Ho2Ta2C3 (C2/m), (10-1) face | r²SCAN | surface energy: 2.20 J/m2